Calculated properties

We ran DFT-r2SCAN on W substituting for Sc at the Σ11 (113)[1-10] symmetric tilt grain boundary in L12 Al3Sc (0.9 solute atoms per nm²) and found that its shortest W-Al distance is 2.66 Å, its shortest W-Sc distance is 2.93 Å, its Bader charge of the W solute is -2.87 e and its expansion normal to the boundary, relative to the clean one is -0.04 Å.